Simulation summary

| formula | case | method | remark | result |
|---|---|---|---|---|
| interstitial O near the interface of orthorhombic HfO2(100) on amorphous SiO2 | 1.2 Å into the amorphous SiO2 from interface 1, bonded to 2 O at charge +2, bonded to 1 Hf + 1 Si at charge -2 | TASK | one site in one model; a metastable level in HSE06; the same calculation in HSE06 missed its lab check | ε(0/-1) above the valence band of orthorhombic-phase HfO$_2$ 1.80 eV |
| interface-adjacent O vacancy for o-HfO$_2$(100) on a-Al$_2$O$_3$ | at a depth of 1.9 Å in amorphous Al$_2$O$_3$ from interface 2, 3-fold coordinated by Al | HSE06 | one site in one model; a metastable level; not converged with the cell's size; a lower structure may be missing; this method missed its lab check | ε(+2/+1) above the valence band of orthorhombic-phase HfO$_2$ 4.48 eV; ε(+2/+1) below the CBM of orthorhombic HfO$_2$ 1.55 eV; (+2/+1) charge transition level above the a-Al$_2$O$_3$ VBM 4.04 eV; E$_{CBM}$(a-Al$_2$O$_3$) − ε(+2/+1) 1.40 eV |